Simulation summary

NiV11O18 (P1); DFT-r2SCAN; formation energy per atom -2.56 eV atom⁻¹
WSiO5 (C2/c); DFT-r2SCAN; formation energy per atom -2.55 eV atom⁻¹
MgSiSeS2 (Cmc2_1); rev-vdW-DF2; formation energy per atom -0.95 eV atom⁻¹
Li15MnO8 (Pm); DFT-r2SCAN; formation energy per atom -1.73 eV atom⁻¹
Ba12HgPt5O18 (P-1); DFT-HSE06; formation energy per atom -2.01 eV atom⁻¹
Mg3Ni2 (P4_132); DFT-r2SCAN; formation energy per atom -0.03 eV atom⁻¹
Ti6GaGe5Sb4Te2 (Pmm2); DFT-r2SCAN; formation energy per atom -0.49 eV atom⁻¹
RbOCN (Ima2); r²SCANh; formation energy per atom -1.07 eV atom⁻¹
chalcopyrite MgSiAs2; r²SCANh; formation energy per atom -0.44 eV atom⁻¹
Ta4NiRuC (F-43m); DFT-r2SCAN; formation energy per atom -0.47 eV atom⁻¹
Rh2Ir7HgSn8Bi2 (R-3m); DFT-r2SCAN; formation energy per atom -0.22 eV atom⁻¹
SnGe7 (P-43m); r²SCAN+rVV10; formation energy per atom 0.03 eV atom⁻¹
CoGeAs (P2_1/c); DFT-r2SCAN; formation energy per atom -0.11 eV atom⁻¹
TiAg2Al5 (P4/nmm); DFT-r2SCAN; formation energy per atom -0.21 eV atom⁻¹
Cs2Ba2Ca3H8S2 (I4/mmm); DFT-r2SCAN; formation energy per atom -0.98 eV atom⁻¹
SrSc4O6 (Cmcm); DFT-r2SCAN; formation energy per atom -3.43 eV atom⁻¹
In5Al7O18 (Cm); DFT-HSE06; formation energy per atom -2.47 eV atom⁻¹
CuAlSi2P4 (P-42m); DFT-r2SCAN; formation energy per atom -0.37 eV atom⁻¹
LiB32N32 (P-3m1); r²SCAN+rVV10; formation energy per atom -1.37 eV atom⁻¹
NaInGe2 (C222_1); r²SCAN+rVV10; formation energy per atom -0.15 eV atom⁻¹
V5Si16 (C2); DFT-r2SCAN; formation energy per atom -0.11 eV atom⁻¹
CdSe (C2/m), no spin; DFT-HSE06; formation energy per atom -0.61 eV atom⁻¹ [observed: CdSe (hexagonal, P63mc): formation enthalpy -136 kJ/mol, or -0.705 eV/atom]
Zr6TaIn3C6Bi2 (P3m1); r²SCAN+rVV10; formation energy per atom -0.72 eV atom⁻¹
MnP2O7 (Cmcm); r²SCAN+U; formation energy per atom -2.23 eV atom⁻¹